Calculated properties

Crystal	Symmetry	Functional	Result
Rb4CeO4 (rubidium cerium oxide)	#2	r²SCAN shifted to the HSE06 gap	refractive index (589 nm, 50° from c) 1.76; principal refractive index at 589 nm (19° from a) 1.77; refractive index (589 nm, 40° from c) 1.79
silver ferricyanide	#162	r²SCAN + SOC	MCA constant 0.0090 MJ/m³; E_MAE 0.016 meV per magnetic atom
Mn2RuSi (manganese ruthenium silicide)	#216	r2SCAN	rigidity modulus 58.2 GPa; Young's modulus 155 GPa; Poisson's ratio (μ) 0.33; density 7.81 g cm⁻³; bulk modulus B 150 GPa; universal anisotropic index 6.2
GaSSe	#1	r²SCAN+rVV10	mean Bader effective charge Q_B of Ga 1.20 e; mean Bader effective charge Q_B of Se -0.32 e; mean Bader effective charge Q_B of S -0.87 e
tungsten diselenide	#187	r²SCAN + SOC	valence-band spin-splitting energy 0.00 meV; conduction band spin-splitting energy 38 meV
intermetallic Ni3Zn4	#176	r2SCAN	average atomic basin volume of nickel from Bader analysis 12.1 Å^3; average atomic basin volume of zinc from Bader analysis 11.8 Å^3
Ho6MnTe2 (holmium manganese telluride)	#189	r²SCAN+rVV10	magnitude of the Ho spin magnetic moment with spin-orbit coupling, excluding 4f moments 0.18 μB; magnitude of the Mn spin magnetic moment with spin-orbit coupling, excluding 4f moments 3.39 μB; net spin magnetic moment with spin-orbit coupling, excluding 4f moments 0.73 μB per formula unit
YbNiO3	P21/c	r²SCAN+U	local magnetic moment on Yb 0.93 μB
K2NaGdF6	Fm-3m	r2SCAN	enthalpy of formation -3.49 eV per atom
AuO6P2	#15	r²SCAN shifted to the HSE06 gap	long-wavelength limit of the optical refractive index n_∞ 1.70; ion-clamped dielectric constant 2.90; 589 nm refractive index 1.74; Δn (long-wavelength limit) 0.158; double refraction for 589 nm light 0.203; energy at which direct absorption first reaches 1 per micrometre 2.73 eV
SrCuRuO6 (strontium copper ruthenium oxide)	#5	r2SCAN	cell volume per atom 13.3 Å³ per atom
B3Be3F4LiO9Sr3	#160	r2SCAN	bulk-to-shear modulus ratio 2.17; longitudinal sound velocity 5.82 km s⁻¹; shear sound velocity 3.11 km s⁻¹; average elastic wave velocity v_m 3.48 km s⁻¹; Debye temp. 460 K; κ_L,min 1.3 W/(m K)
AsMgPSi	#24	r2SCAN	r2SCAN band gap without spin-orbit coupling 1.56 eV
Ir4Ag2B3 (iridium silver boride)	#38	r2SCAN	reflectance at 450 nm 45 %; reflectance at 550 nm 43 %; reflectance at 633 nm 47 %; reflectance at 650 nm 47 %
ordered ScIn1.5Al0.5	#65	r2SCAN	3p orbital population per Al atom (occupied states) 2.0; occupied Al 3p band center relative to the Fermi level -3.29 eV
Cs2K3OsO6	C2/m	r2SCAN	Néel transition temperature 27 K; mean-field critical temperature 38 K; Curie–Weiss θ 2.3 K; magnon energy bandwidth 30 meV; largest spin-wave velocity 11 km s⁻¹; slowest spin-wave velocity v_sw 3.9 km s⁻¹
intermetallic Ti3Ta3Sn2	#155	r2SCAN	saturation magnetization 0.16 T; degree of spin polarisation at the Fermi energy 13 %
Bi2MnF8 (bismuth manganese fluoride)	#12	r²SCAN+U	elastic tensor component C11 134 GPa; elastic tensor component C12 98.5 GPa; elastic tensor component C13 64.3 GPa; elastic tensor component C22 178 GPa; elastic tensor component C23 118 GPa; elastic tensor component C33 138 GPa
SrAl2Ge2 (strontium aluminum germanide)	#164	r2SCAN	400–700 nm absorption cross section per volume of a sphere in water in the small-particle limit 5.4 μm²/μm³; 700–1350 nm absorption cross section per volume of a sphere in water in the small-particle limit 0.85 μm²/μm³
Na3Mg2TcO6	C2/m	r2SCAN	conduction-band effective mass 6.60 m₀
Pd3AuAs8	R-3	r2SCAN	plasma frequency 3.25 eV; root-mean-square Fermi velocity 4.75 ×10⁵ m/s; interconnect figure of merit ρλ 24.4 ×10⁻¹⁶ Ω m²; minimum unscreened plasma frequency 3.16 eV; ħω_p (max) 3.44 eV; product of resistivity and electron mean free path along the most favourable axis 21.7 ×10⁻¹⁶ Ω m²
intermetallic Zr2TiGa2	#71	r2SCAN	magnetic moment 0.00 μ_B/atom
LaY2Ni	P4/mmm	r2SCAN	shortest Y–Ni bond length 2.92 angstrom; shortest La–La distance 3.45 angstrom
intermetallic Ni5InGa2	#139	r2SCAN	resistivity–mean free path product along the worst axis 11.1 ×10⁻¹⁶ Ω m²
ordered KIn0.5Ga1.5I3	#12	r²SCAN+rVV10	electric field gradient V_zz at K -0.38 ×10²¹ V/m²; (V_xx − V_yy)/V_zz at the K site 0.11; size of the K NMR quadrupolar coupling C_Q 0.547 MHz; highest NQR transition frequency for K 0.274 MHz; electric field gradient V_zz at In -0.72 ×10²¹ V/m²; (V_xx − V_yy)/V_zz at the In site 0.16
Zr12Zn3In	P4/mmm	r2SCAN	resistivity–mean free path product along the worst axis 17.0 ×10⁻¹⁶ Ω m²
intermetallic Y4CuAg2Zn	#166	r2SCAN	3d orbital population per Zn atom (occupied states) 9.9; occupied Zn 3d band center relative to the Fermi level -7.20 eV
Ba2SrBiO6 (barium strontium bismuth oxide)	#14	r2SCAN	magnetic moment 0.10 μ_B/atom
TlCuMn2Cl6 (thallium copper manganese chloride)	#15	r²SCAN+U+rVV10	6s orbital population per Tl atom (occupied states) 2.0; VBM-referenced center of mass of the occupied Tl 6s partial DOS -4.28 eV; 6p orbital population per Tl atom (occupied states) 0.8; 3d orbital population per Cu atom (occupied states) 9.8; VBM-referenced center of mass of the occupied Cu 3d partial DOS -0.44 eV; 3d orbital population per Mn atom (occupied states) 5.2
intermetallic UFe6Ga6	#71	r2SCAN	U 6d contribution to N(E_F) in states per eV per U atom 0.46; U 5f contribution to N(E_F) in states per eV per U atom 1.41; Fe 3d contribution to N(E_F) in states per eV per Fe atom 0.66; Ga 4s contribution to N(E_F) in states per eV per Ga atom 0.032; Ga 4p contribution to N(E_F) in states per eV per Ga atom 0.29
VNi2Pd6	C2/m	r2SCAN	V 3d contribution to N(E_F) in states per eV per V atom 1.24; Ni 3d contribution to N(E_F) in states per eV per Ni atom 1.39; Pd 4d contribution to N(E_F) in states per eV per Pd atom 0.60
CaY2F8 (calcium yttrium fluoride)	#123	r²SCAN shifted to the HSE06 gap	long-wavelength limit of the optical refractive index n_∞ 1.47; ion-clamped dielectric constant 2.17; 589 nm refractive index 1.48; Δn (long-wavelength limit) 0.008; double refraction for 589 nm light 0.008; Abbe's number 100